Simulation summary

We ran r2SCAN on Sc4C2BiAs (space group P-6m2) and found that its mean interband ε″ (800–2500 nm) is 11. We ran HSE06 on Sr2BiI (space group R-3m) and found that its calculated bandgap energy is 1.6 eV. When hilgardite-type Ca2B5O9Br is calculated with HSE06, the calculated bandgap energy is 7.0 eV. We ran r2SCAN on Sc6AuSb2 (space group P-62m) and found that its bulk modulus B0 is 79 GPa.